DFT results

Calculations on the reaction SiH3CH3* → SiH2CH3* + H* on Si-terminated TaSi2(10-12) precovered with 7.9 Br per nm² (1.53 nm² cell) with r2SCAN+rVV10//rev-vdW-DF2 (remark: not checked against measurements; the surface itself rearranges; an adsorbed state may be short-lived; the layer rearranges into a higher form than its reference, and a lower one may exist; the layer has a lower arrangement that the search missed; may include a further rebuilding of the surface) yield a Δ_rE for separately adsorbed species of 0.18 eV.

Calculations on the reaction Mo(NH2)(HI)I2* → Mo(NH2)I2* + HI* on Mo/N-terminated β-Mo2N(001) with rev-vdW-DF2 (remark: this method puts whole depositions too far uphill; close to its periodic image, so may depend on the cell's size; the program warned about an electronic state) yield a Δ_rE for separately adsorbed species of -0.32 eV.

Calculations on C2H5* + O* → CH3CH* + OH* on Ir(100) with optB88-vdW//rev-vdW-DF2 (remark: not checked against measurements) yield a Δ_rE for separately adsorbed species of -0.45 eV.

Calculations on the SiH3–H bond-breaking step SiH4* → SiH3* + H* on Si-terminated Mo3Si(110) with 3.0 CO nm⁻² preadsorbed (1.35 nm² of surface per periodic cell) with RPBE//rev-vdW-DF2 (remark: not checked against measurements) yield a Δ_rE for separately adsorbed species of 0.19 eV.

With rev-vdW-DF2, we obtain for the reaction CpH* → (Cp)* + H* on Al-terminated D023-ZrAl3(110) (remark: not checked against measurements) a Δ_rE for separately adsorbed species of -0.21 eV.

Calculations on the etch step *RuO2 + *Cl → RuO2Cl(g) (the Ru is an adatom, and takes Cl from the terrace) on Ru(10-10) with a terrace Cl coverage of 1.1 nm⁻² (simulation cell with a 0.92 nm² cross-section parallel to the surface) with RPBE//r2SCAN+rVV10 (remark: not checked against measurements; its electronic state is in doubt; r2SCAN+rVV10's magnetism here may be an artefact) yield a ΔE_rxn before desorption of the products of 0.52 eV.

Calculations on the reaction Ni(iPr-amd)2* → Ni(CH3CH(CH3)NC(CH3)NC(CH3)CH3)(iPr-amd)* + H* on Al-terminated Ni2Al3(10-11) (iPr-amd: N,N'-diisopropylacetamidinate) with r2SCAN+rVV10//rev-vdW-DF2 (remark: this method puts whole depositions too far uphill) yield a Δ_rE for separately adsorbed species of -0.11 eV.

Calculations on dissociation of adsorbed Si2H6 into 2 adsorbed SiH3 on Mo(321) at a Br precoverage of 6.3 nm⁻² (1.11 nm² of surface per periodic cell) with rev-vdW-DF2 (remark: not checked against measurements; an adsorbed state may be short-lived; it may split as it lands; the layer rearranges into a higher form than its reference, and a lower one may exist) yield a Δ_rE for separately adsorbed species of -2.14 eV.

With optB88-vdW//rev-vdW-DF2, we obtain for the splitting of surface-bound Ta(CH3O)5(NH2) into surface-bound Ta(CH3O)5 and NH2 on the nitrogen-terminated (10-11) face of the epsilon phase of TaN (remark: this method puts whole depositions too far uphill) a Δ_rE for separately adsorbed species of -2.08 eV.

With rev-vdW-DF2//r2SCAN+rVV10, we obtain for the etch step (*Cl)2(*O)TiCl2 → the surface without it + TiCl4(g) (TiCl4 leaving; once the site has reacted with 4 HCl) on bare anatase TiO2(001) (1.28 nm² cell) (remark: not checked against measurements; other bonds change too; the surface is metastable, as it has a lower form) a reaction energy including product desorption of 1.64 eV and a desorption energy (E_des) of the gas-phase product of 0.71 eV.

With RPBE//rev-vdW-DF2, we obtain for the surface reaction cyclo[CCHCH2CHCHCHCHCH]ad → cyclo[CCCH2CHCHCHCHCH]ad + Had on Al/Cu-terminated θ-CuAl2(101) (remark: not checked against measurements) a Δ_rE for separately adsorbed species of 0.05 eV.

Calculations on the reaction O-Si(OEt)3* + H2O → O-Si(OH)(OEt)2* + EtOH (co-reactant's ligand exchange; following O-H* + Si(OEt)4 → O-Si(OEt)3* + EtOH; the grafted Si is bonded to two O of the surface) on hydroxylated HfO2 (monoclinic) (-111), 2.3 terminal + 2.3 bridging OH/nm^2 (cell cross-section 1.31 nm² parallel to the surface) with r2SCAN+rVV10 (remark: not checked against measurements; other bonds change too) yield an energy of the separated products relative to the separated reactants of 0.31 eV, an energy change from separated reactants to products still adsorbed on the surface of -0.08 eV and an E_des of the gaseous product of 0.38 eV.